Calculated properties

crystal & symmetry & case & functional & remark & equilibrium activation energy for diffusion by the Ru vacancy mechanism, relative to its most stable site (Ru-rich limit) [eV] & equilibrium activation energy Q for diffusion via Ru vacancies in the Si-rich limit, measured from its lowest-energy site [eV] \\
\hline
RuSi & Pm-3m & dissolved Re, rich limits set by the pure elements or spontaneous vacancies, ignoring other compounds & r2SCAN & this method missed its lab check & 5.65 & 5.38 \\